optB88-vdW gives a sheet of LaH2I [R-3m] (1 layer) (remark: doubtful: it includes the strain energy of another functional's geometry) a formation energy per atom of -1.10 eV per atom.
HSE06 predicts that a (001)-cut slab of YbPdZn (≈8 Å thick, Yb → Y substitution at the outermost Yb sites) has a N(E) within ~0.2 eV of EF of 0.431 states/eV per atom.
SOGGA predicts that a Ge-on-Sn substitution in trigonal La₃RhAl₃Sn₂ [P31m] (1 out of 6) (remark: doubtful: it includes the strain energy of another functional's geometry) has a substitution energy of -0.19 eV.
PBEsol predicts that Sr3VPO8 [R3m] has a Sr₃V₂O₈–Sr₃P₂O₈ mixing energy (R-3m endmembers as reference) of 8.234 meV atom⁻¹.